Simulation summary

Formula	Space group	System	Functional	Remark	Surface formation energy [J/m²]
Co3Ge2(10-11) surface	R-3m	t_film = 4.2 Å	LDA	doubtful: it includes the strain energy of another functional's geometry	1.9
Zn3STe2(010) surface	Imm2	t_film = 12.4 Å	PBEsol	-	0.3
Sn2SrRb2Se4(100) surface	C2/m	t_film = 7.9 Å	HSE06	-	0.1
Cd2KCsSb2(11-20) surface	P-3m1	t_film = 9.6 Å	r²SCAN	-	0.4
Ta2WMn	Pmma	(100) surface, 8.9 Å film	PBEsol	-	3.1
ZnLiKTe2(100) surface	C2/m	t_film = 12.0 Å	optB86b-vdW+U	doubtful: it includes the strain energy of another functional's geometry	0.4
ZnNiPd2Sc4(11-20) surface	R-3m	t_film = 4.6 Å	PET-OMat-S (machine-learned potential)	-	1.0
Zn4Ni5Cr(110) surface	P4/mmm	t_film = 7.3 Å	PBEsol	-	2.1
Al3In2P2As3(100) surface	C2	t_film = 4.5 Å	TM	doubtful: it includes the strain energy of another functional's geometry	1.2
ordered Ge0.5Si0.5C(100) surface	Ama2	t_film = 13.2 Å	PBEsol	doubtful: the cells may differ in a second way, such as a distortion that only some of them made, so their differences needn't come from the stated change	0.0
NaCsPo(100) surface	P4/nmm	t_film = 10.7 Å	PBEsol	-	0.3
MgZrAg	P4/nmm	(101) surface, 12.6 Å film	EAM (force field)	-	1.1